DFT results

According to r²SCAN+U, LiMnIO6 (space group R3) has a computed bandgap energy of 1.46 eV.